Simulation summary

DFT-LDA run on MoSSe, 2D sheet, bilayer, 0° twist, Se atop S finished: calculated band-gap energy = 1.01 eV